Computed values

## beta-silicon nitride, oxygen–oxygen defect pair (O_i–O_N), charge -1, on the N site with 3 Si at 1.73 Å, atom: O with 2 Si at 1.64 Å, part of the defect
DFT (r2SCAN) results
net Bader charge on O in the ground state: -1.64 e